Simulation summary

| Crystal | Symmetry | Case | Method | Remark | Result |
|---|---|---|---|---|---|
| MgO | Fm-3m | Cr_Mg, total magnetic moment 3 μB for q = +1 and 4 μB for q = 0 | DD-r2SCAN + one-dimensional multiphonon theory with HSE06 coupling | from an extrapolated curve; such values missed their lab check badly, and real capture can be far faster | direct multiphonon capture cross-section at 300 K (electron capture at charge +1) 1.5e-16 cm² |
| hydroxylated (-111) surface of monoclinic HfO2 with 2.3 terminal OH/nm² and 2.3 bridging OH/nm² | - | band of the symmetric C-O stretch of O bonded to C and Hf (mixed with the C-C stretch of C bonded to C and two O; one mode per cell) at the reacting site after the step OH* + CF3COOH → O2CCF3* + H2O, lateral cell size 1.3 nm² | DFT (PBEsol) | such values missed their lab check in r2SCAN+rVV10; the product may have lower forms | harmonic wavenumber 1429 cm-1 |